Computed values

B3LYP-D4/C-PCM gives the first intermediate of Zr–O bond scission in Zr(OH)F2-OZr(OH)3 (ZrO2 cluster model) by aqueous HF2⁻ (3 further explicit waters, etchant at 1 mol/L, a path on which the metal first binds the new group; at this point: with the bond whole and a new group other than water on the metal) a Zr–O distance to the leaving group of 2.145 Å.